Calculated properties

According to a collision-limit estimate on CCSD(T)//PBE0-D3(BJ), the gas-phase reaction AlBr3(thf) → AlBr3 + THF (thf: tetrahydrofuran) (remark: not checked against measurements) has a log10 of an upper bound on the high-pressure rate constant in s⁻¹ (200 °C) of 1.7, a log10 of an upper bound on the high-pressure rate constant in s⁻¹ (300 °C) of 4.6 and a log10 of an upper bound on the high-pressure rate constant in s⁻¹ (400 °C) of 6.7.
According to r2SCAN on HSE06 geometries, a Cu–vacancy defect pair (Cu_Zn–Vac_Zn) in wurtzite zinc oxide (P63mc, hexagonal) (charge -2, spin 1/2, about Cs symmetry, nucleus: O with 3 Zn at 1.95 to 1.96 Å and 1 Cu at 2.08 Å, 2.08 Å from the atom with the most spin, mean of 2 alike) has a quadrupole coupling eQVzz/h of ¹⁷O of 0.67 MHz and a net spin on the atom (in its Voronoi cell) of 0.047 electrons.
According to r2SCAN meta-GGA, cubic indium phosphide (F-43m, cubic) (under a constant hydrostatic tension of 2 GPa, in tension along [100], other stresses relaxed, stress and strain counted from the hydrostatic state) has a transverse strain (along [010], at 30% tensile strain) of -5.3 %, a transverse strain (along [010], at 32.5% tensile strain) of -5.7 %, a transverse strain (along [010], at 35% tensile strain) of -6.1 %, a transverse strain (along [010], at 37.5% tensile strain) of -6.5 % and a transverse strain (along [010], at 40% tensile strain) of -7.2 %.
According to binary-encounter-Bethe (BEB) theory on Hartree-Fock orbitals with an ωB97M-V threshold, gaseous SeEtCl (name: chloro(ethyl)selenium) (remark: not checked against measurements) has a total electron-impact ionization cross section at 70 eV of 12.7 Å², a total electron-impact ionization cross section at 100 eV of 12.1 Å², a total electron-impact ionization cross section at 200 eV of 9.29 Å², a total electron-impact ionization cross section at 500 eV of 5.30 Å² and a total electron-impact ionization cross section at 1000 eV of 3.18 Å².
At the r2SCAN meta-GGA level, P substituting for Al at the Σ11 (113)[1-10] symmetric tilt grain boundary in L12 Al3Sc (0.9 solute atoms per nm²) (remark: not checked against measurements) shows a segregation energy from the same sort of site in bulk Al3Sc (negative if bound) (most stable site) of -0.69 eV.
At the RPBE level, Cl substituting for Ni at the Σ5 (310)[001] symmetric tilt grain boundary in fluorite NiSi2 (one solute atom per 0.92 nm²) (remark: not checked against measurements; a lower, rearranged form isn't counted; the fracture surfaces are metastable; the cut leaves faces that lie above the crystal's plain ones) shows a Rice-Wang change in the work of separation per solute atom (negative if embrittling) (solute left where the cleavage finds it) of -1.81 eV.
According to LAK on r2SCAN geometries, an In atom (bonded to 6 O at 2.10 to 2.61 Å) in amorphous-phase InGaZnO4 (defect-free, quenched sample 7) (remark: such values missed their lab check, which had only other elements; a learned potential made the glass) has a quadrupole coupling C_Q of ¹¹⁵In of -224 MHz.
At the PBE0-D3(BJ)/SMD//B3LYP-D4 level, the aqueous cleavage of the Si-N bond of SiH3-NHSiH3 (a cluster model of hydrogen-rich nitride or polysilazane) by water (helped by H3PO4) (3 further explicit waters, etchant at 1 mol/L, associative path) (remark: this method missed its lab check; the change with temperature is unreliable; ωB97M-V's Si-N barriers are far below those from measured etch rates) shows a log10 of the Eyring rate per bond in s⁻¹ (80 °C, 1 mol/L of etchant) of 3.7 and a log10 of the Eyring rate per bond in s⁻¹ (160 °C, 1 mol/L of etchant) of 3.7.